DFT results

Compound; Space group; System; Functional; Result
GaB4N5; R3m, #160; carbon dopant on a nitrogen site (site 1 of 5), 6.67% C; LDA; calculated gap between filled and empty levels 0.000 eV
WSTe; P-6m2, #187; neutral sulfur antisite on the tellurium site, under -1.2% of biaxial strain in the (0001) plane, 24-atom cell; HSE06; calculated gap between filled and empty levels 0.152 eV
ordered Ge1.5Si1.5N4; P-6, #174; carbon dopant on a nitrogen site (next to 1 Ge and 2 Si), 1 in 24; HSE06@PBE; "calculated gap between filled and empty levels 2.139 eV; net spin moment of the cell 1 μB; largest spin moment on one atom 0.235 μB"
ordered In0.5Ga0.5Se; P-3m1, #164; cadmium dopant on an indium site, 1 in 8; LDA; calculated gap between filled and empty levels 0.000 eV
CuFeTi2O6; R3; neutral Cu vacancy, 40-atom cell; PBEsol; calculated gap between filled and empty levels 0.000 eV
calcite-type InBO3; -; nitrogen dopant on an oxygen site, 1 in 24; LDA; calculated gap between filled and empty levels 0.914 eV
4H-SnSe2; -; bismuth dopant on a tin site, under -3% of biaxial strain in the (0001) plane, 1 in 8; LDA; calculated gap between filled and empty levels 0.000 eV
BeF2; P6222; Cu substituting for Be, 1 in 9; PBE0; "calculated gap between filled and empty levels 5.803 eV; net spin moment of the cell 1 μB; largest spin moment on one atom 0.804 μB"